| Formula | Space group | Theory | Average volume per atom [A^3/atom] |
|---|---|---|---|
| In₃AlP₂Sb₂ | Cm | PET-OMAD-S (machine-learned potential) | 28 |